Simulation summary

compound & symmetry & system & functional & remark & result \\
\hline
monoclinic C3FN & P2_1/m & - & DD-r2SCANH & - & calculated smallest direct gap 8.537 eV \\
LuCuO2 & R-3m & +2% biaxial strain in the (10-10) plane, other dimensions held & HSE06 & without LO-TO splitting & highest phonon wavenumber at q = 0 (without LO–TO splitting) 641 cm-1 \\
TaNi2 & P6/mmm & - & r2SCAN+rVV10 & - & mean density of states in a window of roughly ±0.2 eV centred on EF 1.196 states/eV per atom; mean Fermi velocity ⟨vF⟩ 3.550 10⁵ m/s \\
orthorhombic Ti3Mo & Cmmm & - & r²SCAN & - & mean density of states in a window of roughly ±0.2 eV centred on EF 1.377 states/eV per atom \\